Task: estimate the r2SCAN+rVV10 result for the band of the O-H stretch of weakly hydrogen-bonded OH bonded to Si (one mode per cell) at the reacting site before the step Ta-O-H* + HfCl4 → Ta-O-HfCl3* + HCl (earlier: TaCl5 binds at O-H and loses Cl as HCl, then H2O replaces the grafted group's Cl with OH, releasing HCl (four times)) on hydroxylated (101) face of α-cristobalite SiO₂ with 4.9 OH nm⁻² present as single silanols (1.6 nm² cell) (remark: such values missed their lab check in r2SCAN+rVV10).
Answer: harmonic vibrational wavenumber ν̃ 3682 cm⁻¹ and harmonic wavenumber after deuteration (H → D) 2682 cm⁻¹

Task: estimate the r²SCAN result for a two-dimensional TaOI₂ monolayer with the NbOI₂-type lattice (relaxed from a polar start) (remark: not checked against measurements; it has no polar well).
Answer: valence band edge Ev relative to the vacuum above the top surface -5.272 eV and EC − E_vac,top -4.040 eV

Q: What does LAK on r2SCAN geometries give for a Zn atom (bonded to 4 O; to 5 O without the defect; 3.75 Å from the defect) at an O vacancy holding one H (charge -1; as H on metal; the missing O was bonded to 2 In and 2 Zn; nearest metals Zn at 1.9 Å, In at 2.1 Å, In at 2.3 Å, Zn at 2.7 Å and Zn at 3.2 Å) in a-In-Zn-O (cation ratio In:Zn = 1:2) (remark: such values missed their lab check; a learned potential made the glass; it may ionize in a larger cell; metals trap two of the electrons, and in HSE06 such forms are almost never as stable as charge +1)?
A: The ⁶⁷Zn C_Q is 23.3 MHz.

Task: estimate the HSE06 on r2SCAN geometries result for a Zn atom (bonded to 4 O at 1.94 to 2.02 Å) (the higher in coupling of 2 such) in amorphous In-Ga-Zn oxide (In:Ga:Zn = 1:1:4) (defect-free, quenched sample 6) (remark: such values missed their lab check; a learned potential made the glass).
Answer: ⁶⁷Zn C_Q 23.7 MHz

Task: estimate the PBEsol on rescaled r2SCAN geometries result for the bound B–vacancy pair, with the vacancy on the Ta site, in TaN in No. 189 (the lowest of the inequivalent Ta sites) (remark: not checked against measurements; includes the vacancy's move to another kind of site).
Answer: log₁₀ cv for 50% B trapping at 100 °C (cv in vacancies per host atom) -36.2, log₁₀ cv for 50% B trapping at 400 °C (cv in vacancies per host atom) -20.2 and log₁₀ cv for 50% B trapping at 800 °C (cv in vacancies per host atom) -12.7

Q: What does BEEF-vdW on rev-vdW-DF2 geometries give for an ordered monolayer of the thiol C12H23F3S (R-SH → RS* + ½ H2, R = 12,12,12-trifluorododecyl) on bare Pt(111) surface (3.75 molecules per nm², 1 per cell) (remark: this kind of calculation missed its lab check; such changes were mostly too negative)?
A: The work function shift ΔΦ on coating is -0.86 eV.

Task: estimate the r2SCAN ΔSCF on r2SCAN+rVV10 geometries result for a C atom (bonded to 3 H and F) of intact adsorbed CH3F on amorphous HfO2 with 6.7 OH per nm² (coverage 0.84 per nm²) (remark: not checked against measurements; one small patch, and a learned potential made the glass).
Answer: ΔEIS(C 1s) vs. C bonded to 3 H and F in gaseous CH₃F 0.53 eV

Q: What does r²SCAN give for an O atom (neighbours Zn at 1.94 Å (which has 4 O), Ga at 1.95 Å (5 O), Zn at 2.00 Å (5 O), Zn at 2.06 Å (5 O)) in a-Ga-Zn-O (cation ratio Ga:Zn = 1:2) (defect-free, quenched sample 3) (remark: not checked against measurements; a learned potential made the glass)?
A: The O 1s binding energy shift without final-state effects, relative to the O average in the defect-free film is -0.37 eV.

Task: estimate the r2SCAN + T-matrix and Boltzmann transport result for interstitial Al in 4H-SiC in P63mc (4H polytype, charge +1, no free-carrier scattering, averaged over directions) (remark: this method missed its lab check on dopants that give free carriers; the defect's scattering is probably a little low).
Answer: concentration of defects at which the phonon thermal conductivity at 300 K falls by 10% 5.1e+18 per cm³ and concentration of defects at which the phonon thermal conductivity at 300 K falls by 50% 8.8e+19 per cm³

Task: estimate the r2SCAN-D4/SMD//B3LYP-D4 with no outer waters and a literature proton hydration energy result for the ionization of [Au(C₅H₇O₂)(H₂O)₃]²⁺ in water to H⁺ and the conjugate base [Au(C₅H₇O₂)(OH)(H₂O)₂]⁺ (ligand, in any protonation state: acetylacetonate) (remark: the same calculation in ωB97M-V/SMD missed its lab check; the method's mean absolute error on like measurements is 4.0 log units; a structure keeps a stray imaginary mode).
Answer: negative base-10 logarithm of the acid dissociation constant at 25 °C -9.2

Task: estimate the r2SCAN+rVV10//rev-vdW-DF2 result for the reaction MoF5* → MoF4* + F* on Si-terminated Mo3Si(110) precovered with 5.2 I per nm² (1.35 nm² cell) (remark: the same calculation in rev-vdW-DF2 missed its lab check on clean surfaces' barriers).
Answer: Ea from the adsorbed reactant 0.48 eV, transition-state energy referenced to the vapor-phase reactant -2.05 eV and change in apparent activation energy relative to the clean surface, both measured from the gas phase 0.84 eV

Task: estimate the HSE06 result for near-interface N vacancy in Al₂SiO₅/GaN(0001) (0.8 Å into the GaN from interface 2, the N face, (000-1), of GaN against Al2SiO5) (remark: one site in one model; one charge is only metastable; includes a wider rearrangement of the stack; this method missed its lab check).
Answer: (+1/0) charge transition level above the VBM of GaN 3.48 eV, (+1/-1) charge transition level above the VBM of GaN 3.41 eV and (0/-1) charge transition level above the VBM of GaN 3.33 eV

Task: estimate the LAK on r2SCAN geometries result for an H atom (of a hydroxyl; nearest O at 0.974 and 1.93 Å; its O has Ga at 2.11 Å (which has 6 O), In at 2.27 Å (6 O), In at 2.57 Å (6 O)) at interstitial H (charge +1; as a hydroxyl; nearest metals Ga at 2.4 Å, In at 2.6 Å, In at 2.7 Å, In at 2.8 Å and In at 3.1 Å) in a-In-Ga-O (cation ratio In:Ga = 3:1) (remark: such values missed their lab check, which had only other elements; a learned potential made the glass).
Answer: quadrupolar coupling C_Q(²H) 0.267 MHz and quadrupolar asymmetry 0.03

Q: What does r²SCAN give for an O atom (bonded to 2 In and 2 Zn; 3.60 Å from the defect) at interstitial H (charge +1; as a hydroxyl; nearest metals Zn at 2.4 Å, In at 2.5 Å, Zn at 2.6 Å, Ga at 2.8 Å and Zn at 3.5 Å) in a-InGaZnO (In:Ga:Zn = 1:3:2) (remark: such values missed their lab check; a learned potential made the glass)?
A: The ¹⁷O quadrupole coupling C_Q (eQV_zz/h) is -1.74 MHz and the quadrupolar asymmetry is 0.27.

Q: What does PBEsol on rescaled r2SCAN geometries give for vacancy-trapped chlorine in W in No. 223 (the lowest of the inequivalent W sites, vacancies in equilibrium, under 1 bar each of HCl and H2, if no compound forms) (remark: not checked against measurements)?
A: The log10 of the equilibrium concentration of dissolved Cl in atoms per host atom at 100 °C is -71.2, the log10 of the equilibrium concentration of dissolved Cl in atoms per host atom at 400 °C is -41.4 and the log10 of the equilibrium concentration of dissolved Cl in atoms per host atom at 800 °C is -27.5.

Q: What does rev-vdW-DF2 give for N₂H₄(ads) → 2 NH₂(ads) on Mo(321) with 6.3 preadsorbed Br atoms per nm² (1.11 nm² cell) (remark: not checked against measurements)?
A: The reaction energy E_rxn, non-interacting separate adsorbates is -2.74 eV.

Task: estimate the r2SCAN+rVV10 on rescaled r2SCAN geometries result for S at an interstitial site in WN in No. 221 (most stable site, S takes a site of N and pushes that atom out, S next to 4 W and 8 N, host N displaced off the lattice sites, S taken from H2S with release of H2) (remark: not checked against measurements; the lowest interstitial has a host atom off its site, which may take a high barrier to reach; in the undisturbed crystal it would dissolve less, bind to vacancies more strongly and perhaps move faster).
Answer: solution energy E_sol excluding zero-point energy 2.84 eV and solution energy E_sol with r²SCAN ZPE 2.78 eV

Q: What does detailed balance with unit sticking on rev-vdW-DF2 give for AlH2(N(CH3)2) adsorbed on Al/Cu-terminated θ-CuAl2(101) (remark: this method missed its lab check on binding energies)?
A: The log10(k_des/s⁻¹) at 200 °C is -2.6, the log10(k_des/s⁻¹) at 300 °C is 0.9 and the log10(k_des/s⁻¹) at 400 °C is 3.4.

Q: What does ωB97M-V//ωB97X-D3(BJ) give for the gas-phase reaction Co(CH₂CHCH₂)(CO)₃ + H₂O₂ → Co(OOH)(CO)₃ + CH₃CHCH₂ (remark: this method missed its lab check on activation energies)?
A: The activation enthalpy ΔH‡ at 298 K for the triplet pathway from isolated reactants is 86.6 kJ/mol.

Q: What does PBEsol on HSE06 geometries give for the F-F pair (F_O–F_O) in α-quartz GeO₂ (charge +1, spin 1/2, about C1 symmetry, nucleus: Ge with 4 O at 1.73 to 1.74 Å, 3.39 Å from the atom with the most spin) (remark: this charge is never the stable one; the isotropic part lacks core polarization)?
A: The isotropic hyperfine coupling A_iso of the ⁷³Ge nucleus is -37.5 MHz and the anisotropic ⁷³Ge hyperfine coupling constant b (A∥ = a + 2b) is -1.57 MHz.

Task: estimate the HSE06 on r2SCAN geometries result for an O atom (bonded to 3 In and 1 Zn at 2.00 to 2.59 Å) in amorphous In-Ga-Zn oxide (In:Ga:Zn = 2:1:3) (defect-free, quenched sample 6) (remark: such values missed their lab check; a learned potential made the glass; the sign means little, as η is near 1).
Answer: ¹⁷O quadrupole coupling C_Q (eQV_zz/h) 3.19 MHz

Task: estimate the rev-vdW-DF2 result for HI adsorbed on Ru(0001) precovered with 1.9 (Cp) per nm² (1.59 nm² cell) (remark: this method missed its lab check on clean surfaces; an adsorbed state may be short-lived; the clean surface's cell may differ in width).
Answer: shift in adsorption energy vs. the clean surface (positive if weaker) 0.06 eV

Q: What does RPBE at r2SCAN's lattice give for the B-N pair (B_Al–Nᵢ) in wurtzite AlN (charge +2, Cs symmetry, local vibrational mode: the 3rd highest of 5)?
A: The ω_harm is 960 cm⁻¹.

Task: estimate the HSE06 on r2SCAN geometries result for an O atom (bonded to 2 In and 1 Zn at 1.90 to 2.22 Å) in a-In-Zn-O (cation ratio In:Zn = 5:1) (defect-free, quenched sample 6) (remark: such values missed their lab check; a learned potential made the glass).
Answer: ¹⁷O quadrupole coupling C_Q (eQV_zz/h) 4.80 MHz

Q: What does r2SCAN on HSE06 geometries give for the Cl-F pair (Cl_O–Fᵢ) in m-ZrO₂ (charge -1, spin 1/2, on the O site with 3 Zr at a mean 2.09 Å, about C1 symmetry, nucleus: Zr with 7 O at 2.04 to 2.35 Å and 1 Cl at 3.26 Å, 4.01 Å from the atom with the most spin)?
A: The spin density integrated over the atom's Voronoi cell is 0.033 electrons.

Task: estimate the r2SCAN+rVV10 result for Hf₀.₅Zr₀.₅O₂:(Ba,Ta) in the polar Pca2₁ phase, on 6.25% and 12.5% of cation sites respectively (stress-free, one quasi-random Hf13Zr13Ta4Ba2O64 cell, uniform polarization reversal through the tetragonal structure) (remark: not checked against measurements).
Answer: polarization switching barrier 41.8 meV per formula unit, end-point energy difference of the switching path (final minus initial) at fixed dopant arrangement -16.9 meV per formula unit and half the switched polarization along c 53.2 μC cm⁻²

Task: estimate the HSE06 result for V_Si near the interface of SiO₂ on the 4H polytype of SiC, (11̄00) face (1.0 Å into the 4H-SiC from interface 1, at a site bonded to 3 C + 1 O) (remark: one site in one model; its rebonding leaves an atom further out short of a bond).
Answer: net spin polarization N↑ − N↓ in charge state -4 0.00 Bohr magnetons and shortest C–C internuclear distance across the vacancy with defect charge q = -4 3.22 Å

Q: What does HSE06 ΔSCF on r2SCAN+rVV10 geometries give for an N atom (in C5H13InNO; bonded to 3 C) of the adsorbed product of the step O-InMe(dmp)* + H2O → O-In(OH)(dmp)* + CH4 (earlier: InMe2(dmp) binds at O-H and loses Me as CH4; dmp = 3-dimethylaminopropyl) on hydroxylated wurtzite ZnO(0001) surface with 5.6 OH per nm² in bridge sites (coverage 0.92 per nm²) (remark: not checked against measurements; the slab has an unscreened polarization field; the product may have lower forms)?
A: The core-level N 1s binding-energy shift (relative to N bonded to 3 C and In in gaseous InMe2(dmp)) is -2.34 eV.

Task: estimate the r²SCAN result for the Si-H pair (Si_Al–Hᵢ) in theta-Al₂O₃ (charge 0, C1 symmetry, atom: the defect's Si, with 1 H and 4 O as neighbours).
Answer: Einstein frequency along the stiffest axis (all other atoms fixed) 632 cm⁻¹, middle principal Einstein frequency of the atom with the rest of the lattice held fixed 592 cm⁻¹ and Einstein-oscillator wavenumber ν̃_E for one atom vibrating along its axis of smallest force constant in an otherwise rigid lattice 561 cm⁻¹

Q: What does r²SCAN give for an ordered alloy with In substituting for 1 of 16 Ge atoms in Ge in No. 227 (neutral Ge15In cell of symmetry F-43m, in tension along [111], other stresses relaxed)?
A: The energy relative to the unstrained structure at 1% tensile strain is 0.8 meV/atom, the energy relative to the unstrained structure at 2.5% tensile strain is 5.0 meV/atom, the energy relative to the unstrained structure at 5% tensile strain is 20.0 meV/atom, the energy relative to the unstrained structure at 7.5% tensile strain is 44.2 meV/atom, the energy relative to the unstrained structure at 10% tensile strain is 76.2 meV/atom and the energy relative to the unstrained structure at 12.5% tensile strain is 114.6 meV/atom.

Q: What does rev-vdW-DF2 give for an ordered monolayer of the thiol C6H5F9S (R-SH → RS* + ½ H2, R = 1H,1H,2H,2H-perfluorohexyl) on bare Au(111) surface (2.29 molecules per nm², 1 per cell) (remark: not checked against measurements; without the metal adatoms that real thiolates bind; without the herringbone reconstruction)?
A: The reaction energy per molecule relative to the uncoated surface and gas-phase molecules (negative = favorable) is -1.07 eV and the area-normalised energy of reaction between the uncoated substrate and the vapour (negative when exothermic) is -2.4 eV/nm².

Q: What does r2SCAN+rVV10 give for O₂/GaN(101̄0)-(NH₂,H) with one NH₂ on every top Ga and one H on every top N (coverage 1.01 per nm², intact) (remark: not checked against measurements)?
A: The Ead (negative values indicate attraction to the surface) is -0.15 eV.